According to PBEsol, the (110) surface of chalcopyrite CuInS2 [I-42d] (5.9 Å film) has an electron affinity χ of 4.21 eV. As measured, CuInS2 (chalcopyrite, I-42d) has an electron affinity of 4.04 eV.